An atomically thin sheet of Bi2Sb2SeTeS4 was studied in LDA (remark: doubtful), where its electron affinity equals 5.05 eV. Within MACE-MPA-0 (machine-learned potential), InAlGa2O6 (space group R3, no. 146) is found to have a formation energy of -2.19 eV/atom. P substituting for Te in MgZnTe2 (space group P-4m2, no. 115) (site fraction 1/16) was studied in PBE, where its lattice constant a equals 4.437 Å, its lattice constant c equals 6.352 Å, its mean distance from the doped site to its 4 nearest neighbours equals 2.423 Å and its change in volume per atom equals -2.184 %. Sc substituting for Zr in HfZr (space group P-6m2, no. 187) (site fraction 1/18) was studied in r2SCAN, where its density of states within about 0.4 eV of the Fermi level equals 0.851 states/eV per atom.